Compound	Symmetry	Case	Theory	Formation energy [eV]
In2AsSe	R-3m	neutral Se vacancy defect, in the selenium-rich limit	r²SCAN	2.68
V3As2	P4/m	neutral vanadium vacancy defect, Wyckoff position 2e at (0, 0.5, 0), V-rich limit	r²SCAN	0.99
BiZn2VO6	P-1	neutral V vacancy, V-rich	r²SCAN	12.43
Ir5ZnIn2B2	P4/mbm	neutral B vacancy defect, in the boron-rich limit	r²SCAN	0.05